Simulation summary

[rev-vdW-DF2//r²SCAN+rVV10] bare TiN(100) surface, reaction CHO2* → H* + CO2 at a full inhibitor layer of HCOOH (bound by HCOOH → CHO2* + ½ H2; 5.6 per nm²), surface cell area 1.78 nm² (remark: r2SCAN+rVV10 missed its lab check on layers' densities and losses): reaction energy excluding product desorption = 2.05 eV, energy change of reaction, with the gaseous product released from the surface = 2.70 eV, desorption energy of the gaseous by-product = 0.65 eV
[HSE06+rVV10 on r²SCAN+rVV10 geometries] one Sn atom on suspended single-layer 1H-MoTe2 with one O substituting for Te on the upper side, relaxed adsorption geometry, approach from above, periodic sheet of 63 atoms: highest occupied level relative to vacuum on the atom side = -4.27 eV, LUMO energy referenced to vacuum at the atom-bearing face = -3.74 eV
[optB88-vdW//r²SCAN+rVV10] amorphous Al2O3 with 7.2 OH per 100 Å² of surface, reaction O-[C4H12NSi]* + Mo(NtBu)2(NMe2)2 → O-Mo(NtBu)2(NMe2)* + [C4H12NSi]NMe2 (Mo(NtBu)2(NMe2)2 = bis(tert-butylimido)bis(dimethylamido)molybdenum) at a full inhibitor layer of bis(dimethylamino)dimethylsilane (bound by SiMe2(NMe2)2 + H* → SiC4H12N* + C2H7N; 1.8 per nm²), surface cell area 1.11 nm² (remark: not checked against measurements; one patch of a glass that a learned potential made; the separated products may be too high; the slab has a lower form): reaction energy between isolated reactants and isolated products = 0.23 eV
[transition-state theory on optB88-vdW//r²SCAN+rVV10] amorphous HfO2 with 6.7 OH per 100 Å² of surface, reaction O-H* + HfCpCl3 → O-HfCl3* + CpH (HfCpCl3 = trichloro(cyclopentadienyl)hafnium) at a full inhibitor layer of bis(dimethylamino)dimethylsilane (bound by SiMe2(NMe2)2 + H* → SiC4H12N* + C2H7N; 1.7 per nm²), 10 Pa gas pressure, 1.19 nm² cell (remark: not checked against measurements; one patch of a glass that a learned potential made; with estimated vibrations): log10(r_net / s⁻¹) per site at 150 °C, competing reactions neglected = -7.9, log10(r_net / s⁻¹) per site at 250 °C, competing reactions neglected = -6.8, log10(r_net / s⁻¹) per site at 350 °C, competing reactions neglected = -6.0
[HSE06-D3//r²SCAN+rVV10] AlMe3 adsorbed on amorphous SiO2 with 4.1 F per nm², coverage 0.69 per nm², reacted: split into AlC2H6 (on F and O) and CH3 (on Si), 1 Al-C bond opened (remark: not checked against measurements; one small patch, and a learned potential made the glass; counts from the monomer, though the vapour can be largely dimers; the surface is metastable, as it has a lower form; other products may be lower): E_ads for reactive adsorption from the gas phase (negative if exothermic) = -2.29 eV
[RPBE//rev-vdW-DF2] Hdmpd adsorbed on Ru(10-11), Hdmpd: 2,4-dimethyl-1,3-pentadiene (remark: the same calculation in rev-vdW-DF2 missed its lab check): Ead (negative = bound) = -0.79 eV, formation energy with CH4(g) and H2(g) as reference states = 6.46 eV
[r²SCAN+rVV10] GaN (wurtzite), Y content 8.33% of cation sites, (0001)-oriented film at +3% epitaxial strain, biaxial, one Ga44Y4N48 special quasirandom structure, uniform switching through the hexagonal layered (h-BN-type) phase (remark: not checked against measurements): ferroelectric switching barrier = 373.6 meV per formula unit, total energy change on polarization reversal with the dopant configuration frozen = 0.4 meV per formula unit
[r²SCAN+rVV10] clean Ag(111), etch step NF3(g) → F (on 3 Ag) + NF2 (near the surface, with no covalent bond to it) (NF3 breaking its N-F bond), 1.15 nm² supercell (remark: not checked against measurements): adsorption energy of the reactant in the initial state, negative when bound = -0.21 eV
[rev-vdW-DF2 on r²SCAN+rVV10 geometries] one Ca atom on free-standing monolayer h-BN with a single B vacancy (remark: the same calculation in r2SCAN+rVV10 missed its lab check): −ΔE_ads at the most stable site, relative to the free atom = 7.18 eV, energy of the transition state for crossing the sheet, with the free atom as zero = -3.97 eV, ΔE at the most stable site, relative to an adatom on the defect-free sheet = -6.98 eV, transition-state energy of through-layer migration, adatom on the pristine layer as reference = -3.77 eV
[B2GP-PLYP-D3(BJ)//ωB97X-D3(BJ)] the gas-phase dissociative ionization e⁻ + Ru(EtCp)Et(CO)2 → Ru(EtCp)Et(CO)⁺ + CO + 2 e⁻ (remark: not checked against measurements): Eth (thermochemical, 0 K) = 8.69 eV
[r²SCAN] a-In–Ga–Zn–O with cation ratio In:Ga:Zn = 1:1:4, O atom (bonded to 1 In and 3 Zn; 3.62 Å from the defect) at interstitial H (charge -1; as a hydroxyl; nearest metals Ga at 2.5 Å, Zn at 2.7 Å, In at 2.8 Å, Ga at 3.4 Å and Zn at 3.6 Å) (remark: such values missed their lab check; a learned potential made the glass; metals trap two of the electrons, and in HSE06 such forms are almost never as stable as charge +1; includes a lasting rearrangement of the glass): ¹⁷O quadrupole coupling constant (C_Q) = 2.35 MHz, quadrupolar asymmetry parameter ηQ = 0.61
[r²SCAN molecular dynamics] clean Pt(111), one impact of a neutral 4 eV Xe atom, incident angle 45° (0° = normal), undeflected path 0.97 Å from one Pt and 1.34 Å from a second, both in the top layer, sample at 0 K, depths referenced to the topmost host atom, negative outward (remark: one trajectory, not a mean): change in potential energy ΔU at t = 430.8 fs = 0.63 eV